Simulation summary

C10H12Br4CuN2 (space group C2/c) by HSE06 => sizes of the largest moments within atomic spheres (Cu) 0.59 μB
CsCaYBr6 (space group P-31c) by r²SCAN+rVV10 => gap slope with pressure 40.0 meV/GPa, theoretical gap slope with log volume -0.29 eV, hydrostatic bulk modulus 7.3 GPa
Sc3SbTe3 (space group I4132) by r²SCAN+rVV10 => quadrupole coupling size (Sb) 3.60 MHz, highest NQR line (Sb) 1.08 MHz, field gradient Vzz (Te) 4.21 ×10²¹ V/m², field gradient's asymmetry (Te) 0.16
UTe2Br (space group C2/m) by r²SCAN+rVV10 => band centre from the Fermi level (filled shells, Te 5p) -2.24 eV, electrons per atom (filled shells, Br 4p) 5.2, band centre from the Fermi level (filled shells, Br 4p) -3.80 eV
Rb3NaPa3Se8 (space group R-3m) by r²SCAN+rVV10 => magnetisation 0.071 T
C16H34Cu2N8O2PtS4 (space group P-1) by r²SCAN+rVV10 => other spins edge below the valence band top 0.39 eV, other spins edge above the conduction band bottom 0.24 eV
Ce2TlNaTe4 (space group P2/m) by r²SCAN+rVV10 => electron effective mass 21.00 m_e
CaGeSiO5 (space group C2/c) by r²SCAN shifted to the HSE06 gap => refractive index at long wavelengths 1.76, electronic permittivity 3.08, refractive index at 589 nm 1.77, birefringence at long wavelengths 0.036, birefringence at 589 nm 0.037, Abbe number 66